Calculated properties

BiCeCl6 [C2/m]; r2SCAN+rVV10 shifted to the HSE06 gap; refractive index at 589 nm (along b) 1.75; refractive index at 589 nm (at 36° from a) 1.81; refractive index at 589 nm (at 51° from c) 1.82
Ga4LaNi2 [Pnma]; DFT (r2SCAN); plasma frequency 3.59 eV; rms Fermi velocity 4.78 ×10⁵ m/s; resistivity times mean free path 19.1 ×10⁻¹⁶ Ω m²; lowest plasma frequency 2.60 eV; highest plasma frequency 4.98 eV; resistivity times mean free path along best axis 10.5 ×10⁻¹⁶ Ω m²